PBE barriers and bonds in kinetic Monte Carlo predicts that Pd deposited on +2%-strained Pd(100) at 540 K and 0.3 ML/s has a log10 island density (cm^-2) of 12.03 and a bare area fraction of the seed at θ = 1 ML of 3.27 %.